Computed values

According to r2SCAN meta-GGA, Ca6Pd5Pt [Cmmm] has a N(EF) with SOC of 0.34 per eV per atom.

At the r2SCAN meta-GGA level, La2MnZn3Ge4 [P-4m2] shows a largest sphere-integrated spin magnetisation of 3.80 Bohr magnetons.

At the r2SCAN meta-GGA level, Sc2TaAl9 [P4/mmm] shows an average Bader volume per Sc atom of 11.5 Å3, an average Bader volume per Ta atom of 23.9 Å3 and an average Bader volume per Al atom of 16.9 Å3.

According to r2SCAN meta-GGA, CuZnSe2 [P3m1] has a bandwidth of hyperbolic dispersion of 0.04 eV and an interband ε2 averaged over 800–2500 nm of 13.

At the r2SCAN+rVV10 shifted to the HSE06 gap level, Cs2Li2P2Se6 [C2/m] shows a refractive index at 589 nm for light polarized nearly perpendicular to the ab plane of 2.16, a refractive index at 589 nm in a direction 10° from the a axis of 2.28 and a b-axis refractive index at 589 nm of 2.39.

According to r2SCAN meta-GGA, Ba6InGe2 [Immm] has an orbital-resolved DOS at EF for Ba 5d (eV⁻¹ per Ba atom) of 0.48, an orbital-resolved DOS at EF for In 5s (eV⁻¹ per In atom) of 0.031, an orbital-resolved DOS at EF for In 5p (eV⁻¹ per In atom) of 1.39, an orbital-resolved DOS at EF for Ge 4s (eV⁻¹ per Ge atom) of 0.008 and an orbital-resolved DOS at EF for Ge 4p (eV⁻¹ per Ge atom) of 0.76.

According to r2SCAN+rVV10, RbK2OI [P4/mmm] has an electric field gradient (EFG) Vzz at iodine nuclei of 3.27 ×10²¹ V/m², a ηQ(I) of 0.00, a magnitude of the I quadrupole coupling constant of 54.4 MHz and a highest zero-field quadrupole resonance frequency of the I nuclei of 16.3 MHz.

At the r2SCAN+rVV10 level, C12H11Cl2N5O2 [P-1] shows a minimum H–N interatomic distance of 1.02 Å, a minimum C–H interatomic distance of 1.08 Å, a minimum C–O interatomic distance of 1.22 Å, a minimum C–N interatomic distance of 1.29 Å, a C–C nearest-neighbor distance of 1.38 Å and a minimum C–Cl interatomic distance of 1.72 Å.